Calculated properties

magnesium mercury sulfide MgHg5S6 in P3m1 by PET-OMat-S (machine-learned potential) (remark: without LO-TO splitting) -> highest zone-center phonon 333 cm⁻¹